Simulation summary

* lithium holmium tetraphosphate in C2/c: r²SCAN m$_e$* (12° from a*) 0.51 m_e, electron mass parallel to the b-axis 0.53 m_e, conduction-band effective mass at 12° from the c axis 0.57 m_e
* Rb3K3Bi2 in P3m1: r2SCAN+rVV10 in-plane (ab) electron effective mass 0.14 m_e, electron effective mass along [001] 0.085 m_e
* La$_2$OsO$_5$ in I4/m: r²SCAN in-plane (ab) electron effective mass 21 m_e, electron effective mass along [001] 0.36 m_e
* ZnMn3Cr8S16 in R3m: r²SCAN in-plane (ab) electron effective mass 0.87 m_e, electron effective mass along [001] 0.89 m_e
* C10H14ClNO3 in P21: r2SCAN+rVV10 electron mass parallel to the b-axis 8.2 m_e, electron effective mass at 6° from the a axis 38 m_e
* Bi(TeO$_3$)F in Pca2$_1$: r²SCAN electron effective mass along [001] 1.2 m_e, electron mass parallel to the b-axis 1.3 m_e, electron effective mass along the a axis 6.4 m_e
* cristobalite-He II (HeSiO$_2$): r²SCAN in-plane (ab) electron effective mass 0.83 m_e, electron effective mass along [001] 0.87 m_e
* Pb$_5$TeO$_8$ in P2$_1$/c: r²SCAN electron mass parallel to the b-axis 0.58 m_e, m$_e$* (15° from a*) 0.66 m_e, conduction-band effective mass at 15° from the c axis 1.4 m_e